Compound & Space group & System & Method & Remark & Result \\
\hline
Ga on As's site near the interface of Al2O3 on In0.5Ga0.5As(110) & - & 3.1 Å into the In0.5Ga0.5As from interface 1, the upper (110) face of In0.5Ga0.5As against Al2O3, at a site bonded to 2 Ga + 2 In, Fermi level at the VBM of In0.5Ga0.5As, against α-Ga and grey As & DFT-HSE06 & one site in one model; a hybrid's energy for a metal is a doubtful reference; not checked against measurements & E$_{form}$(q = +2) 1.78 eV; E$_{form}$(q = +1) 1.85 eV; E$_{form}$(q = 0) 1.77 eV; E$_{form}$(q = -1) 2.67 eV; E$_{form}$(q = -2) 3.42 eV \\
TiN(001)/m-HfO$_2$(010)/TiN(001) (+7.5 O/nm²) & - & O atom (bonded to 3 Hf at 2.06 to 2.17 Å; 2.7 Å from the defect's centre; 4.7 Å into the monoclinic HfO2(010) from the electrode's outer plane) at Ti on Hf's site (2.9 Å into the monoclinic HfO2(010) from the electrode's outer plane) in a stack & LAK ΔSCF on r²SCAN geometries & atoms' shifts narrowly missed their lab check; one small model of the interface; the oxide's binding energies are probably too high & O 1s XPS peak position in binding energy (E$_F$ = 0, calibrated to one measured peak) 530.24 eV \\
an O vacancy with added N near the interface of amorphous Al2O3 on amorphous InGaZn4O7 & - & 6.4 Å into the amorphous InGaZn4O7 from interface 1 & DFT-HSE06 & one site in one model; a lower structure may be missing; the passivant doesn't stay bonded at the defect; a nearby site is lower; a lower state of another sort isn't counted; includes a wider rearrangement of the stack; not checked against measurements & binding energy E$_b$ referenced to an isolated N atom, positive for a bound state, for the Fermi level at the valence band maximum of amorphous InGaZn$_4$O$_7$ 6.63 eV; energy gain on capture of a free N atom (positive if bound), Fermi level at the centre of the a-InGaZn$_4$O$_7$ gap 2.92 eV \\
single Co adatom on a coherently strained Pt bilayer on a substrate of Ru(0001) & - & - & r²SCAN+rVV10 & this method missed its lab check on metal adatoms; probably depends on the cell's size; the added element's arrangement is assumed; one such structure, met by chance & free-atom-referenced adsorption energy once the atom has entered or restructured the surface -4.906 eV \\
beta-trisilicon tetranitride & - & B substituting for Si adjacent to Ge substituting for Si, charge 0, spin 1/2, about Cs symmetry, nucleus: Si with 4 N at 1.72 to 1.74 Å, 3.5 Å from the atom with the most spin, mean of 2 alike & DD-PBE0 on HSE06 geometries & the isotropic part lacks core polarization & ²⁹Si isotropic hf coupling (A$_{xx}$ + A$_{yy}$ + A$_{zz}$)/3 3.78 MHz; ²⁹Si anisotropic hyperfine parameter b (with A∥ = a + 2b) -0.41 MHz \\
gas-phase formation of W(CH$_3$)$_4$(OH)$_2$ and CH$_4$ from W(CH$_3$)$_5$(OH) and H$_2$O by protonolysis & - & - & PBE0-D3(BJ)//ωB97X-D3(BJ) & the same calculation in ωB97M-V missed its lab check on activation energies & enthalpy of activation at 298 K (singlet pathway, from separated reactants) 40.7 kJ/mol \\
Si(100)-(2×1):H,NH$_2$ with one of each on every dimer and all NH$_2$ along the same edge of the row & - & C atom (in CHF2; bonded to H and 2 F, and to N of the surface) of reacted CF2 (turned into CHF2 (with H from the slab, on N)), surface coverage 0.85 nm⁻² & r²SCAN on r²SCAN+rVV10 geometries & other products may be lower & Bader effective charge of carbon in the ground state 1.57 e \\
In-Ga-Zn oxide (amorphous, 1:1:4 metal atomic ratio) & - & O atom (bonded to 1 Ga and 3 Zn; 2.71 Å from the defect) at an O vacancy with one H 2.1 Å away (charge -1; as H on metal; the missing O was bonded to 1 Ga and 2 Zn; the metals nearest to the vacant site are Ga at 1.5 Å, Zn at 1.6 Å, Zn at 1.9 Å, Ga at 3.3 Å and Zn at 3.4 Å) & DFT-r2SCAN & not checked against measurements; a learned potential made the glass; it may ionize in a larger cell; metals trap two of the electrons, and in HSE06 such forms are almost never as stable as charge +1; without the cell's charged background, about 0.2 eV higher per unit of positive charge; with the core hole its sign may differ & O 1s BE shift (initial state only) vs. mean O BE of the defect-free film -0.60 eV; change in the atom's initial-state O 1s binding energy on introducing the defect -0.22 eV \\
H loss from adsorbed CH$_3$CH$_2$I to give CH$_2$CH$_2$I* and H* on Mo(110) after preadsorption of 2.3 C5H5 per nm² & - & supercell area of 1.75 nm² & rev-vdW-DF2 & not checked against measurements; an adsorbed state may be short-lived & surface reaction energy ΔE, each adsorbate in its own cell 0.09 eV \\
GaP (F-43m) with Be on 3.12% of the Ga sites (7.7×10²⁰ cm⁻³) & - & periodic array of neutral dopants, at the undoped r2SCAN lattice, site symmetry -43m & DFT-r2SCAN & not checked against measurements & average bond length around Be 2.215 Å; displacement Δr of Be relative to the host lattice site 0.00 Å; ⟨d$_{NN}$⟩ of the replaced atom in the pure host 2.361 Å \\
Ta (elemental tantalum) & P4$_2$/mnm, #136 & Be interstitial migration & PBEsol on r²SCAN geometries & the same calculation in r2SCAN missed its lab check & energy of the highest transition state relative to the substitutional impurity 2.00 eV \\
Pt (platinum) & Fm-3m, #225 & Si substituting for Pt at the (111) coherent twin boundary & PBEsol on r²SCAN geometries & not checked against measurements; a lower structure may be missing & segregation energy at the site closest to the fault plane (negative = bound) 0.108 eV \\
the reaction Ir(CF3C(O)CC(CF3)O)* → Ir* + CF3C(O)CC(CF3)O* on Ir(100) & - & - & rev-vdW-DF2 & this method puts whole depositions too far uphill & surface reaction energy ΔE, each adsorbate in its own cell 0.00 eV \\
bare W(110) substrate & - & ordered monolayer of the carboxylic acid C7H6O2 (R-COOH → RCOO* + ½ H2, R = phenyl), surface density 4.04 molecules per nm², 2 in each cell & BEEF-vdW on rev-vdW-DF2 geometries & this kind of calculation missed its lab check; such changes were mostly too negative; a carboxylate has bent over, and binds through its carbon too; a ring has leant over, and binds through its carbons & ΔWF upon coating -1.45 eV \\
α-cristobalite SiO2(101) with 4.9 single silanols per nm² & - & N atom (in a molecule with no bond to the surface; bonded to H, N and C; accepting an H bond from O, donating an H bond to O) of intact adsorbed MeNHNH2, coverage 0.61 per nm² & r²SCAN ΔSCF on r²SCAN+rVV10 geometries & its lab check passed, but had no case like this & binding energy E$_b$ of the nitrogen 1s level with respect to the vacuum level of the surface without adsorbates (calibrated to one measured line) 406.29 eV \\
[Hf(C$_5$H$_7$O$_2$)$_2$(OH)$_2$(H$_2$O)] in aqueous solution & - & pentagonal bipyramidal, singlet, ligand bound by 4 carbonyl O; ligand, in any protonation state: acetylacetonate & B3LYP-D4/C-PCM with no outer waters & - & maximum harmonic frequency ω$_{max}$ 3839 cm-1 \\
InGaZnO4 & P2/m & Os on Ga's site, Ga and Zn ordered in rows, charge 0, spin 3/2, about Cs symmetry, nucleus: Ga with 5 O at 1.92 to 2.00 Å, 3.19 Å from the atom with the most spin & PBEsol on HSE06 geometries & the isotropic part lacks core polarization & Fermi contact term for ⁶⁹Ga -32.8 MHz; ⁶⁹Ga anisotropic hyperfine parameter b (A∥ = a + 2b) 0.36 MHz \\
H-terminated Ge(110) (apart from the reaction site) & - & band of the symmetric B-H stretch of BH2 bonded to two Ge (one mode per cell) at the reacting site after the step B2H6(g) → BH3* + BH3(g) (at two bonded surface atoms (bare Ge and bare Ge)), 1.4 nm² surface cell & rev-vdW-DF2 & not checked against measurements; the product may have lower forms & infrared band strength per cell for out-of-plane polarisation 13 km/mol \\
single W adatom on a coherently strained Cu bilayer on a substrate of Rh(111) & - & - & transition-state theory on RPBE & not checked against measurements; the adatom is metastable, as it's lower once it enters or rearranges the surface; it's partly embedded in the top layer; functionals disagree on its spin; the added element's arrangement is assumed; the prefactor is assumed, and may be tenfold off; only a scale, as the barrier is under 3 kT & hopping rate per path in the easiest direction at 25 °C 7.9e+11 s⁻¹; hopping rate per path in the easiest direction at 100 °C 1.5e+12 s⁻¹; hopping rate per path in the easiest direction at 250 °C 3.4e+12 s⁻¹; hopping rate per path in the easiest direction at 400 °C 5.6e+12 s⁻¹ \\
a-Ga-Zn-O (cation ratio Ga:Zn = 1:1) & - & O atom (neighbours Ga at 1.81 Å (which has 4 O), Zn at 1.87 Å (3 O), Zn at 1.93 Å (4 O); 3.08 Å from the defect) at an O vacancy (charge +2; the missing O was bonded to 3 Ga; nearest metals Ga at 1.8 Å, Ga at 2.2 Å, Ga at 2.5 Å, Zn at 2.9 Å and Zn at 3.8 Å) & DFT-r2SCAN & such values missed their lab check; a learned potential made the glass; includes a lasting rearrangement of the glass & C_Q(¹⁷O) 5.23 MHz; quadrupolar asymmetry 0.66 \\
amorphous-phase HfO$_2$ & - & reaction Hf-O + H2S → Hf-SH + H-O of one molecule with one Hf-O bond, attack at the Hf of one HfO7 unit, 2.48 Å bond taken as typical, leaving O shared by 3 Hf at 96° and 138° to this bond & PBE0-D3(BJ) on r²SCAN+rVV10 geometries & the same calculation in r2SCAN+rVV10 missed its lab check on reaction energies; a learned potential made the glass; other bonds change too; the search is unsure in glasses with a metal; the molecule falls apart with no barrier; the attacked bond doesn't fully break; includes a lasting rearrangement of the glass & E(product) − E(empty glass) − E(free molecule) 1.87 eV \\
intermediate species in the vapor-phase ligand exchange of WOF$_4$ with Al(CH$_3$)$_2$Cl producing WOClF$_3$ and Al(CH$_3$)$_2$F & - & spin multiplicity 1, containing both the breaking and the forming bonds & PBE0-D3(BJ)//ωB97X-D3(BJ) & not checked against measurements & ΔH(298 K) relative to separated reactants -98.4 kJ/mol \\
Mo(110)/a-SiO$_2$/Mo(110) MIM structure with 1.8 added oxygen atoms per nm² & - & added N atom (bonded to 1 Si at 1.74 Å and 3 Mo at 2.14 Å; 1.5 Å outside the electrode's outer plane) at N on O's site (1.5 Å outside the electrode's outer plane) in a stack & DFT-r2SCAN & one small model of the interface; the stack has a lower, rebuilt form & Bader atomic charge Q$_B$(N) in the electronic ground state -1.83 e \\
O dangling bond with one Ge backbond close to the interface of GeO$_2$ on Ge(111) & - & in the amorphous GeO$_2$, 5.3 Å away from interface 2 & TASK & one site in one model; shallow levels aren't counted & stable charge q for E$_V$ ≤ E$_F$ ≤ E$_C$ of Ge -1 e \\